{"formula": "MoFeAl6", "sg": "C2/m", "case": "+1.2% biaxial strain in the (100) plane", "xc": "MACE-MPA-0 (machine-learned potential)", "total energy per atom referenced to zero strain [meV/atom]": 3.534, "mean biaxial stress (tension positive) [GPa]": 3.237}
{"formula": "Mg5ZnO6", "sg": "P31m", "case": "+3% (10-10) biaxial strain", "xc": "r²SCAN", "total energy per atom referenced to zero strain [meV/atom]": 12.20, "mean biaxial stress (tension positive) [GPa]": 5.892}
{"formula": "Hf5SnN6", "sg": "C2/m", "case": "-1.2% (010) biaxial strain", "xc": "MACE-MPA-0 (machine-learned potential)", "total energy per atom referenced to zero strain [meV/atom]": 2.851, "mean biaxial stress (tension positive) [GPa]": -3.244}
{"formula": "B2NAs", "sg": "C2/m", "case": "-2% (001) biaxial strain", "xc": "rVV10", "total energy per atom referenced to zero strain [meV/atom]": 7.223, "mean biaxial stress (tension positive) [GPa]": -4.815}